DFT results

According to LDA, a freestanding sheet of NbReS4 has a VBM depth below vacuum of 6.02 eV.

According to LDA, a sheet of ScBiSb2Te6 (remark: doubtful) has a VBM depth below vacuum of 5.06 eV.